compound & case & method & remark & result \\
\hline
amorphous SiOCN with 11% H (modelled as Si40O40N18C10H14) & reaction Si-N + H2O → Si-OH + H-N of one molecule with one Si-N bond, at one 1.73 Å bond picked for a low transition state, with the attacked Si bonded to 2 O, 1 N and 1 C, and the leaving N to 3 Si at angles of 107° and 135° to the bond, with the molecule beside it, before it reacts & r²SCAN+rVV10 & the glass is a bond-switching model & net atomic charge on the attacked Si (Bader) 3.08 e; q_Bader(leaving N) -2.31 e; Bader charge of the oxygen from the molecule -1.25 e; net Bader charge on the transferring H 0.62 e \\
the reaction AlH(CH3)* → AlH* + CH3* on Al-terminated Al3Ta(110) & - & rev-vdW-DF2 & this method puts whole depositions too far uphill & energy change of the surface reaction, each species adsorbed on its own 0.71 eV \\
adsorbate-free Si(100) with buckled Si-Si dimers in a p(2×2) arrangement & S atom (bonded to 2 C) of intact adsorbed thiophene, adsorption density 0.85 nm⁻² & r²SCAN+rVV10 & - & interatomic distance between bonded S and C atoms 1.83 angstrom; vertical distance above the highest heavy atom of the adsorbate-free surface 2.4 angstrom \\
freestanding HfO₂ membrane with (011) faces and 6 cation layers, derived from the monoclinic P21/c polymorph & clean slab & r²SCAN+rVV10 & not checked against measurements; the k-mesh can miss a band edge & E_vac − E_CBM(bulk) averaged over both faces 1.80 eV \\